According to HSE06, a Si vacancy near the interface of nitrided SiO2 on Si0.75Ge0.25(110) strained to Si (z = 2.7 Å into Si0.75Ge0.25, with z = 0 at interface 1, site surrounded by 2 Ge and 2 Si nearest neighbours) (remark: one site in one model; one charge is only metastable; this method missed its lab check) has a vertical level above valence band of Si0.75Ge0.25 (charge -1 to -2) of 1.11 eV, a relaxation energy after the vertical transition (charge -1 to -2) of 0.21 eV, a vertical level above valence band of Si0.75Ge0.25 (charge -2 to -1) of 0.70 eV, a relaxation energy after the vertical transition (charge -2 to -1) of 0.21 eV and a mass-weighted displacement ΔQ between the charge states (-1/-2) of 3.7 amu^½ Å.